Simulation summary

Crystal, Space group, System, Functional, Result
Al₄Ac, P-6m2, -, r²SCAN, density 4.73 g cm⁻³; decomposition energy (negative if stable) 65 meV per atom; crystal binding energy relative to isolated atoms 3.86 eV/atom; DOS at the Fermi level 0.36 per eV per atom
TlZr4O2N3, R-3m, -, r²SCAN, density 7.53 g cm⁻³; crystal binding energy relative to isolated atoms 6.63 eV/atom; DOS at the Fermi level 0.323 per eV per atom
Ca2BiVO6, Cmc21, -, r²SCAN, net spin moment 0.00 μ_B/atom
IrFeTa₂GeSb, Pmn2₁, "(010) facet, ISPIN = 1", r²SCAN+rVV10, surface energy 2.47 J/m^2
MoTa₈N₁₅, C2/m, -, r²SCAN, maximum on-site magnetic moment 0.42 μ_B; magnetisation μ_0M 0.00 T; magnetic energy difference ΔE = E_other − E_FM (lowest-energy other order) -5 meV per magnetic atom
Be₂Ge₃As₂Te, P-4m2, -, G₀W₀@r²SCAN (with r²SCAN's spin-orbit coupling added), calculated spin-orbit-corrected G0W0 minimum direct gap 1.27 eV; calculated G0W0+SOC direct–fundamental gap difference 0.00 eV
Zn2GaTaN4, Pbca, -, r²SCAN, E_f -0.65 eV/atom
KLaTiOF6, P21, -, r²SCAN, density 3.98 g cm⁻³; decomposition energy (negative if stable) 86 meV per atom; crystal binding energy relative to isolated atoms 5.56 eV/atom
Sr2Ag2SeSF2, R3m, -, r²SCAN+rVV10, net spin moment 0.00 μ_B/atom
Zn₂WTa₂, I4/mmm, -, r²SCAN, modulus of rigidity 36 GPa; E-modulus 102 GPa
MoTl₂O₆, C2/c, -, r²SCAN, E_f -1.35 eV/atom
Zr2Ge3Te, Cmcm, -, r²SCAN, net spin moment 0.00 μ_B/atom